Within PBE+D3(BJ), Li2ClBr (110) [P4/mmm, #123] (film thickness 5.3 Å) is found to have an ionization energy of 6.97 eV. A two-dimensional crystal of MoSeTe [P6_3mc, #186] (layer count 1) was studied in LDA (remark: doubtful), where its ionization energy equals 5.61 eV.